1. NaAsTe2 (R-3m), temperature: 300, carriers: holes, doping: 19: strained cells' stresses (r²SCAN+rVV10) longitudinal modulus C_L as entered in AMSET 68 GPa
2. AlPN2 (Cc, no. 9), temperature: 300, bands: hse06, carriers: holes, doping: 19: strained cells' stresses (r²SCAN) longitudinal modulus C_L as entered in AMSET 257 GPa
3. ZnBe4S5 (C2, no. 5): strained cells' stresses (r²SCAN) longitudinal modulus C_L as entered in AMSET 174 GPa
4. sulvanite-type Cu3TaSe4 (P-43m), temperature: 300, bands: hse06, carriers: electrons, doping: 19: strained cells' stresses (r²SCAN) longitudinal modulus C_L as entered in AMSET 70 GPa